Calculated properties

| crystal | space group | expt. | method | remark | K/G | longitudinal elastic wave velocity (v_l) [km s⁻¹] | transverse sound velocity [km s⁻¹] | Debye-averaged speed of sound [km s⁻¹] | Debye temperature [K] | minimum lattice thermal conductivity [W/(m·K)] |
|---|---|---|---|---|---|---|---|---|---|---|
| CaMgAu2 | P4/mmm, no. 123 | - | r²SCAN | metallic, and in good metals electrons carry most of the heat | 2.67 | 3.37 | 1.68 | 1.89 | 205 | 0.50 |
| HfTa2Fe9 | R-3m, no. 166 | - | r²SCAN | metallic, and in good metals electrons carry most of the heat | 1.78 | 5.44 | 3.08 | 3.43 | 429 | 1.1 |
| Y3PO3 | C2/m, no. 12 | - | r²SCAN | - | 2.92 | 5.75 | 2.79 | 3.13 | 362 | 0.95 |
| La3Rh2Cu2Si4 | Immm, no. 71 | - | r²SCAN | metallic, and in good metals electrons carry most of the heat | 1.72 | 5.46 | 3.12 | 3.47 | 384 | 0.90 |
| Y5TiP6 | C2/m, no. 12 | - | r²SCAN | metallic, and in good metals electrons carry most of the heat | 1.42 | 6.52 | 3.93 | 4.35 | 465 | 1.0 |
| anorthite (CaAl2Si2O8) | P-1, no. 2 | longitudinal speed of sound 7.29 km/s (plagioclase, polycrystal), transverse speed of sound 3.75 km/s (Ca-feldspar), Debye temperature 546 K (298 K, from elastic constants) | r²SCAN | - | 2.06 | 7.32 | 3.97 | 4.43 | 564 | 1.5 |
| Y2Pd3AgSn4 | P-4m2, no. 115 | - | r²SCAN | metallic, and in good metals electrons carry most of the heat | 4.28 | 3.98 | 1.68 | 1.90 | 202 | 0.52 |
| SrPd2GeAs | I4mm, no. 107 | - | r²SCAN | metallic, and in good metals electrons carry most of the heat | 2.43 | 4.30 | 2.21 | 2.48 | 273 | 0.66 |
| AgFeS2 | I-42d, no. 122 | - | r²SCAN | - | 4.10 | 4.39 | 1.89 | 2.13 | 231 | 0.60 |
| MnIr3 | I4/mmm, no. 139 | - | r²SCAN | - | 1.72 | 5.22 | 2.98 | 3.32 | 410 | 1.1 |
| Y2Ni7Al12 | P-6, no. 174 | - | r²SCAN | metallic, and in good metals electrons carry most of the heat | 2.25 | 6.42 | 3.39 | 3.79 | 460 | 1.2 |
| Ho3Au3Sb4 | I-43d, no. 220 | - | r²SCAN | - | 2.04 | 3.68 | 2.00 | 2.23 | 231 | 0.51 |
| Ca2Ru2SnSi | P4mm, no. 99 | - | r²SCAN | metallic, and in good metals electrons carry most of the heat | 1.60 | 4.64 | 2.71 | 3.01 | 320 | 0.71 |
| Cs(C2HO4)(C2H2O4)·2H2O | P-1, no. 2 | - | r2SCAN+rVV10 | - | 2.37 | 3.76 | 1.96 | 2.19 | 299 | 0.90 |
| CuAl2(P2O7)2 | P21/c, no. 14 | - | r²SCAN | - | 1.24 | 7.26 | 4.53 | 4.99 | 651 | 1.7 |
| MnCo2Zn2 | R-3m, no. 166 | - | r²SCAN | metallic, and in good metals electrons carry most of the heat | 2.17 | 5.16 | 2.76 | 3.08 | 398 | 1.1 |
| La3PtSi3 | Imm2, no. 44 | - | r²SCAN | metallic, and in good metals electrons carry most of the heat | 2.20 | 4.23 | 2.25 | 2.52 | 258 | 0.58 |
| RbTl5Br6 | C2/m, no. 12 | - | r2SCAN+rVV10 | - | 3.13 | 2.23 | 1.06 | 1.19 | 106 | 0.22 |
| Ag6AuF12 | P-1, no. 2 | - | r²SCAN | - | 5.07 | 3.09 | 1.22 | 1.38 | 166 | 0.50 |
| YRuIrB2 | I-4m2, no. 119 | - | r²SCAN | metallic, and in good metals electrons carry most of the heat | 1.50 | 5.17 | 3.07 | 3.40 | 416 | 1.1 |
| Y2ReC2 | Pnma, no. 62 | - | r²SCAN | metallic, and in good metals electrons carry most of the heat | 1.64 | 5.45 | 3.16 | 3.51 | 409 | 1.0 |
| Zr4Bi2AsP | P-3m1, no. 164 | - | r²SCAN | metallic, and in good metals electrons carry most of the heat | 1.77 | 4.85 | 2.75 | 3.06 | 322 | 0.72 |
| Hf6NiSn2 | P-62m, no. 189 | - | r²SCAN | metallic, and in good metals electrons carry most of the heat | 1.88 | 4.25 | 2.37 | 2.64 | 286 | 0.66 |
| CaRu2B2 | I4/mmm | - | r²SCAN | metallic, and in good metals electrons carry most of the heat | 2.18 | 5.49 | 2.93 | 3.27 | 390 | 1.0 |
| Be2PN3 | Cmc21, no. 36 | - | r²SCAN | - | 1.19 | 12.3 | 7.77 | 8.55 | 1283 | 3.9 |
| Ca3Fe2N4 | Imm2, no. 44 | - | r²SCAN | - | 2.47 | 6.07 | 3.11 | 3.49 | 410 | 1.1 |
| Ba2PdZrO6 | Fm-3m, no. 225 | - | r²SCAN | - | 1.67 | 6.57 | 3.79 | 4.21 | 524 | 1.4 |
| Na2Ba6Ru2V2O17 | P63/mmc, no. 194 | - | r²SCAN | - | 1.98 | 4.94 | 2.71 | 3.02 | 364 | 0.94 |
| C16H14CdN6S4 | P-1 | - | r2SCAN+rVV10 | - | 2.94 | 3.68 | 1.78 | 2.00 | 258 | 0.76 |
| Cs2Mg(SeO4)2·6H2O Tutton's salt | - | - | r²SCAN | - | 2.88 | 3.47 | 1.69 | 1.90 | 245 | 0.71 |
| ScTiCo2 | Fm-3m | - | r²SCAN | metallic, and in good metals electrons carry most of the heat | 1.66 | 6.18 | 3.57 | 3.96 | 485 | 1.3 |
| LaAu6Zn6 | Immm, no. 71 | - | r²SCAN | metallic, and in good metals electrons carry most of the heat | 5.64 | 3.24 | 1.23 | 1.39 | 161 | 0.48 |